one Ne atom on free-standing monolayer 1H-WSe2 with two Se vacancies, one in each face and as close as they can be was studied in transition-state theory on RPBE-D3(0) on r²SCAN+rVV10 geometries (remark: not checked against measurements; bonds of the sheet break open; new bonds form within the sheet; rough, by a factor of ten or more; no tunnelling), where its log10 of the rate of crossing the barrier through the sheet in s⁻¹ (per opening, from the gas at 1 bar, 25 °C) equals -84.3 and its log10 of the rate of crossing the barrier through the sheet in s⁻¹ (per opening, from the gas at 1 bar, 400 °C) equals -33.7.